Computed values

C₈Si₇Sn in P3m1, trigonal, [112̄0], [0001] shear strain component = +4.5% by DFT-PBE → harmonic average of the effective mass of holes over crystal directions 0.649 mₑ, strain-induced change in total energy 9.344 meV per atom, τ 5.928 GPa
SnWO₅ (tin tungsten oxide) in C2, monoclinic by DFT-PBEsol → atomic volume 11.9 A^3/atom
InBN2 in Amm2 by DFT (LDA) → calculated lowest direct band-gap energy E_dir 0.525 eV
OSZn₂ in Cm, monoclinic, [001], [100] shear strain component = +1.5% by MACE-MPA-0 (machine-learned potential) → strain-induced change in total energy 0.325 meV per atom, τ 0.433 GPa
AlAs₂B₃N₆ in P3m1, trigonal by GFN1-xTB (tight binding) → calculated energy band gap 0.00 eV
Mn₃AuZn₂ intermetallic in P3̄m1, trigonal by DFT-PBEsol → DOS within ~0.2 eV of E_F 0.793 states/eV per atom, spin polarization around the Fermi energy -52.60 %, largest single-site spin moment (m_max) 3.343 μB
hexagonal-diamond Ge in P63/mmc, started as lonsdaleite by DFT-PBE → Θ_D (elastic) 335.0 K; vs observed: Ge (phase not stated): Debye temperature = 366 K (1 to 4 K, calorimetric)
Mo₃S₃Se₅W in P3m1, trigonal, [0001], [11̄00] shear strain component = +1.5% by PBE+D3(BJ) (remark: doubtful: the gap is so narrow that the bands may be inverted) → harmonic average of the effective mass of holes over crystal directions 1.143 mₑ